r²SCAN+rVV10 on rescaled r²SCAN geometries gives N hopping between interstitial positions in intermetallic RuAl [Pm3̄m] (remark: not checked against measurements) a migration energy for three-dimensional diffusion excluding zero-point energy of 2.07 eV and a ZPE-corrected 3D migration barrier (ZPE from r2SCAN) of 2.04 eV.